Calculated properties

Compound, Space group, Case, Functional, Total magnetic moment per cell [μ_B], Largest single-site spin moment (m_max) [μ_B]
BaCo3NiO8, R-3m, "Ir substituting for Ni, 1 in 4", r²SCAN+rVV10, 5, 0.653